First-principles data

## amorphous In-Ga-Zn-O (In:Ga:Zn = 2:2:1), O atom (bonded to 1 Ga and 2 Zn at 1.85 to 2.00 Å), pristine, quenched model 7
LAK on r²SCAN geometries results
remark: such values missed their lab check; a learned potential made the glass
oxygen-17 quadrupolar coupling C_Q: 3.09 MHz

## α-cristobalite SiO2(101) surface with 4.9 single silanol groups per nm², Hf atom (in Cl3H2HfO3Sn; bonded to 2 O and 3 Cl) of the adsorbed product of the step Sn-O-H* + HfCl4 → Sn-O-HfCl3* + HCl (earlier: SnCl4 binds at O-H and loses Cl as HCl, then H2O replaces the grafted group's Cl with OH, releasing HCl (three times)), at a coverage of 0.61/nm²
r²SCAN ΔSCF on r²SCAN+rVV10 geometries results
remark: its lab check passed, but had no case like this; its calibration, in a metal, may not carry over; the product may have lower forms; less sure for a transition metal in a compound
hafnium 4f7/2 ionisation energy referred to the adsorbate-free surface's vacuum level after calibration against a single measured line: 23.10 eV